[one-shot HSE06 on r2SCAN+rVV10 orbitals and geometries] isolated slab with 8 metal-atom layers built from bulk ferroelectric Pca21 HfO2 in the (101) orientation, polar direction c, strained +3% along both in-plane directions, compensating ions added per 39 Å² cell: 1 OH⁻ on the positive side, 1 H⁺ on the negative side (remark: this method missed its lab check; sensitive to the arrangement of H; the k-mesh can miss a band edge): ionisation energy (from the bulk band edge, polarization's positive face) = 8.36 eV, ionisation energy (from the bulk band edge, polarization's negative face) = 6.61 eV
[HSE06 on r2SCAN+rVV10 geometries] a free-standing (-111) film of 2 cation layers cut from monoclinic (P21/c) ZrO2, with 4 × (O replaced by 2 F) on each face per 44 Å² cell (remark: this method missed its lab check; it may have no barrier to the lower form; only metastable; the k-mesh can miss a band edge): ionisation energy (from the bulk band edge, face with the higher vacuum level) = 10.65 eV, ionisation energy (from the bulk band edge, face with the lower vacuum level) = 10.57 eV